Mg4AuIn3 in P4/mmm
functional: DFT-r2SCAN
bare plasma frequency ω_pl: 8.31 eV
root mean square (RMS) electron velocity on the Fermi surface: 12.5 ×10⁵ m/s
ρ_0λ product: 9.52 ×10⁻¹⁶ Ω m²
smallest intraband plasma frequency: 7.55 eV
largest principal value of ω_p: 8.66 eV
ρλ product along the best axis: 8.99 ×10⁻¹⁶ Ω m²